[revPBE+SOC] ordered Sn0.75Ge0.25O2 [P2/m], neutral Ge_Sn defect (site 2 of 2), 24-atom supercell, referenced to the pure elements (remark: doubtful: it includes the strain energy of another functional's geometry): formation energy = 0.02 eV
[MACE-MPA-0+D3(BJ) (machine-learned potential)] Sr4Bi2O [I4/mmm], (100) slab, d_slab = 5.1 Å: surface energy = 0.73 J/m2
[r2SCAN meta-GGA] In2Ga2P3As [R3m]: lattice constant a = 4.045 Å, lattice constant c = 39.91 Å
[r2SCAN meta-GGA] ZrTi2O [Cmmm], (100) surface, 4.7 Å film: density of states within about 0.2 eV of the Fermi level = 1.045 states/eV per atom
[GGA-PBE] ordered Hf0.2Zr0.8N [R-3m], Sn_Zr defect (site 1 of 2), doped with 25% tin: density of states within about 0.4 eV of the Fermi level = 0.215 states/eV per atom
[GGA-PBE] Ge3SSeTe [P3m1], (11-20) surface, 4.0 Å film: ionization energy = 4.84 eV
[LAK] AgInAsCl [P3m1]: theoretical widest gap near the Fermi level = 0.997 eV, theoretical gap between filled and empty levels = 0.997 eV
[PBE+D3(BJ)] Bi2O2BrCl [Imma], two-dimensional (2D) nanosheet, layer count 1: formation energy = -1.30 eV/atom
[GGA-PBE] SnSiO4 [Cmmm], N substituting for O (4-fold site), under +3% of biaxial strain in the (010) plane ({110} on the underlying tetragonal axes), 12.5% N: net spin moment of the cell = 1 μB, largest spin moment on one atom = 0.592 μB
[r2SCAN meta-GGA] 4H-SiC, (10-10) slab, 8.0 Å film with H-terminated surfaces: electron affinity = 2.08 eV
[r2SCAN+D3(BJ)-ATM] In6PAs5 [P3m1], neutral V_As defect (site 2 of 5), 36-atom supercell, referenced to the pure elements (remark: doubtful: it includes the strain energy of another functional's geometry): formation energy = 3.04 eV
[GGA-PBEsol] HfTiSi4 [F222], Bi substituting for Si (14-fold site), 1 in 24: lattice constant a = 4.929 Å, lattice constant b = 8.445 Å, lattice constant c = 8.755 Å, mean distance from the doped site to its 14 nearest neighbours = 2.976 Å, change in volume per atom = 2.504 %
[optB86b-vdW] C40 CrSi2 [P6222], (0001) surface, 10.5 Å film: work function = 4.42 eV; vs experiment: CrSi2 (P6222): work function 3.9 eV (approximate mid-value of reported values)
[HSE06@PBE] GeP [C2/m], two-dimensional (2D) nanosheet, 2L: electron affinity = 3.89 eV
[GGA-PBEsol] CoNi2Al3 [P-3m1], Au_Ni defect, doped with 8.33% gold: density of states within about 0.4 eV of the Fermi level = 0.570 states/eV per atom
[GGA-PBE] ordered Sc0.8Al0.2N [I4/mmm], (110) slab, d_slab = 4.5 Å: theoretical smallest direct gap = 0.795 eV
[HSE06 hybrid DFT] ScGeBiTe4 [R3m]: theoretical widest gap near the Fermi level = 1.120 eV, theoretical gap between filled and empty levels = 1.120 eV
[DFT-LDA] ordered MoS1.5Se0.5 [P3m1], neutral V_S defect (site 2 of 3), supercell of 24 atoms: theoretical gap between filled and empty levels = 0.000 eV
[rVV10] WTiMo2Te8 [Cm], Bi_Te defect (site 2 of 4), 1 out of 16 (remark: doubtful: the average over energy may be far from the value at the Fermi level itself, and can even change the other way): density of states within about 0.4 eV of the Fermi level = 0.450 states/eV per atom
[GGA-PBE] Pt2AgCu4Al3 [Cm], (010) slab, d_slab = 6.3 Å: density of states within about 0.2 eV of the Fermi level = 0.454 states/eV per atom
[r2SCAN meta-GGA] alpha-Nb2C [Pnma], (100) slab, d_slab = 16.3 Å: density of states within about 0.2 eV of the Fermi level = 0.471 states/eV per atom
[DFT-LDA] FeCoC2O6 [R-3]: largest spin moment on one atom = 3.630 μB
[PBE+D3(BJ)] InGaAlP3 [P3m1], neutral Al_Ga defect (site 1 of 2), 36-atom supercell, referenced to the pure elements (remark: doubtful: it includes the strain energy of another functional's geometry): formation energy = -0.39 eV
[GGA-PBEsol] Cr2VAs2I2 [C2/m], (001) slab, d_slab = 18.4 Å: net magnetic moment = 1.26 μB/atom